Simulation summary

Task: estimate the DD-PBE0 on HSE06 geometries result for the silicon–calcium complex (Si_Hf–Ca_Hf) in baddeleyite-type HfO2 (charge -1, spin 1/2, about C1 symmetry, nucleus: O with 1 O at 2.10 Å and 3 Hf at 2.10 to 2.15 Å, 2.1 Å from the atom with the most spin) (remark: this charge is never the stable one).
Answer: ¹⁷O hyperfine coupling (Axx + Ayy + Azz)/3 -75.3 MHz, ¹⁷O anisotropic HFCC A_aniso (A∥ = A_iso + 2A_aniso) -77.6 MHz, quadrupolar coupling constant χ of oxygen-17 -6.44 MHz and atomic spin population (Voronoi partitioning) 0.470 electrons

Q: What does PBEsol on HSE06 geometries give for tungsten at an interstitial site (W_i) in sapphire (Al2O3) (charge +2, spin 1, about S6 symmetry, nucleus: O with 4 Al at 1.86 to 1.97 Å, 4.26 Å from the atom with the most spin, mean of 6 alike)?
A: The ¹⁷O hyperfine coupling (Axx + Ayy + Azz)/3 is -0.73 MHz, the ¹⁷O anisotropic HFCC A_aniso (A∥ = A_iso + 2A_aniso) is -0.27 MHz, the quadrupolar coupling constant χ of oxygen-17 is 2.08 MHz and the atomic spin population (Voronoi partitioning) is 0.002 electrons.

Q: What does DFT-HSE06 give for the lanthanum–hafnium complex (La_Zr–Hf_Zr) in m-ZrO2 (charge 0, spin 1/2, about C1 symmetry, nucleus: O with 1 Hf at 2.04 Å, 1 O at 2.11 Å, 1 Zr at 2.12 Å and 1 La at 2.38 Å, with the most spin) (remark: a lower, rearranged state exists)?
A: The ¹⁷O hyperfine coupling (Axx + Ayy + Azz)/3 is -57.0 MHz, the ¹⁷O anisotropic HFCC A_aniso (A∥ = A_iso + 2A_aniso) is -78.8 MHz, the quadrupolar coupling constant χ of oxygen-17 is -7.96 MHz, the quadrupolar asymmetry parameter ηQ is 0.31, the atomic spin population (Voronoi partitioning) is 0.477 electrons and the s contribution to the site's PAW-sphere spin magnetisation is 0.010 electrons.